DFT results

AlBiSe₃ (space group C2/m); MACE-MPA-0+D3(BJ) (machine-learned potential); lowest optical phonon at the zone centre (negative if imaginary) 25.04 cm⁻¹
Ba₂AgAu₄As₃ (space group P4̄m2), keeping the Ba₂AgAu₄Sb₃ lattice; DFT (PBEsol); lowest optical phonon at the zone centre (negative if imaginary) -26.36 cm⁻¹
Ba₂AgGa (space group R3m); r2SCAN meta-GGA; lowest optical phonon at the zone centre (negative if imaginary) 52.52 cm⁻¹
Sr2Li2HfSe5 (space group C2/m); r2SCAN meta-GGA; lowest optical phonon at the zone centre (negative if imaginary) 36.71 cm⁻¹